Calculated properties

Crystal & Symmetry & System & Theory & Result \\
\hline
orthorhombic iridium silicide (Ir8Si) & Cmmm, orthorhombic & slab: large & r2SCAN & adsorption energy of H2O calculated with the r²SCAN functional -0.62 eV \\
Ni20Pt4Ge22BAs & P1 & (001) surface, slab: large & r2SCAN & adsorption energy of H2O calculated with the r²SCAN functional -0.53 eV; adsorption energy of NH3 calculated with the r²SCAN functional -1.28 eV; H2O adsorption energy minus NH3 adsorption energy with the r2SCAN meta-GGA functional 0.75 eV \\
tetragonal iridium silicide (Ir3Si) & I4/mcm, tetragonal & (101) face, slab: large & r2SCAN & adsorption energy of H2O calculated with the r²SCAN functional -0.68 eV; adsorption energy of NH3 calculated with the r²SCAN functional -1.37 eV; H2O adsorption energy minus NH3 adsorption energy with the r2SCAN meta-GGA functional 0.69 eV \\
trigonal nickel gallium silicide (Ni3GaSi5) & P3m1, trigonal & (0001) face, slab: large & r2SCAN & adsorption energy of H2O calculated with the r²SCAN functional -0.33 eV \\
Pt5Ag2In & P4/mmm & (112) surface, slab: large & r2SCAN & adsorption energy of H2O calculated with the r²SCAN functional -0.44 eV; adsorption energy of NH3 calculated with the r²SCAN functional -0.85 eV; H2O adsorption energy minus NH3 adsorption energy with the r2SCAN meta-GGA functional 0.41 eV \\
tetragonal IrPt intermetallic & P4/nmm, tetragonal & (001) face, slab: large & r2SCAN & adsorption energy of H2O calculated with the r²SCAN functional -0.39 eV \\
Cu31O16 & R-3m & (0001) surface, slab: large & r2SCAN & adsorption energy of H2O calculated with the r²SCAN functional -1.09 eV; adsorption energy of NH3 calculated with the r²SCAN functional -1.70 eV; H2O adsorption energy minus NH3 adsorption energy with the r2SCAN meta-GGA functional 0.61 eV \\
cubic Co7OsPt24 intermetallic & Pm-3m, cubic & (111) face, slab: large & r2SCAN & adsorption energy of H2O calculated with the r²SCAN functional -0.79 eV; adsorption energy of NH3 calculated with the r²SCAN functional -1.54 eV; H2O adsorption energy minus NH3 adsorption energy with the r2SCAN meta-GGA functional 0.75 eV \\
(001)-oriented orthorhombic W10Re2GeSi surface & Pmma, orthorhombic & slab: large & r2SCAN & adsorption energy of H2O calculated with the r²SCAN functional -0.59 eV; adsorption energy of NH3 calculated with the r²SCAN functional -1.11 eV; H2O adsorption energy minus NH3 adsorption energy with the r2SCAN meta-GGA functional 0.53 eV \\
ScZr4N5 & I4/m & (001) surface, slab: large & r2SCAN & adsorption energy of H2O calculated with the r²SCAN functional -0.63 eV \\
hP12-WB2 & P63/mmc & (10-12) surface, slab: large & r2SCAN & adsorption energy of H2O calculated with the r²SCAN functional -0.91 eV; adsorption energy of NH3 calculated with the r²SCAN functional -1.47 eV; H2O adsorption energy minus NH3 adsorption energy with the r2SCAN meta-GGA functional 0.55 eV \\
(111)-oriented cubic Re2FeNi12Ir8B6 surface & Fm-3m, cubic & slab: large & r2SCAN & adsorption energy of H2O calculated with the r²SCAN functional -0.66 eV \\